Calculated properties

At the r2SCAN level, AgSbTe [Pnma, #62] shows an elastic shear modulus of 11 GPa and a Young's modulus of elasticity of 29 GPa.

According to r2SCAN, TmNb2B6 [P6/mmm] has an average volume per atom of 10 Å³/atom.